Simulation summary

compound  space group  method  result
SiC2F5  P-1  r2SCAN+rVV10  rigidity modulus 18 GPa; Young's modulus E 44 GPa
LiAgO2 (lithium silver oxide)  Cmme  r2SCAN meta-GGA  density 5.39 g/cc; energy relative to the most stable decomposition products 39 meV/atom
Rb3CuCl5 (rubidium copper chloride)  C2/c  r2SCAN meta-GGA  density 3.02 g/cc; energy relative to the most stable decomposition products 51 meV/atom; cohesive energy (E_coh) 3.12 eV per atom
LiIrS2 (lithium iridium sulfide)  Pnma  r2SCAN+rVV10  calculated minimum direct band gap 1.24 eV
TlSrF5 (thallium strontium fluoride)  P4/mmm  HSE06 hybrid DFT  calculated band gap 3.28 eV
CaGaSn intermetallic  P63/mmc  r2SCAN+rVV10  V/N 25.2 Å³/atom
NiMn2OsO6  P1  r2SCAN+U  V/N 10.6 Å³/atom
DyNiSn intermetallic  Pnma  r2SCAN meta-GGA  density 9.38 g/cc; energy relative to the most stable decomposition products -43 meV/atom; DOS at the Fermi level 0.53 per eV per atom